Simulation summary

| formula | symmetry | system | method | result |
|---|---|---|---|---|
| Cd₃Hg₃Zn₂Se₈ | Cmm2 | (001) in-plane biaxial strain of +0.8% | DFT (r2SCAN) | lowest optical phonon at the zone centre (negative if imaginary) 18.66 cm⁻¹ |
| Mg₂ZnO₃ | P3̄m1 | - | SevenNet-0 (machine-learned potential) | volume 10 Å³ per atom |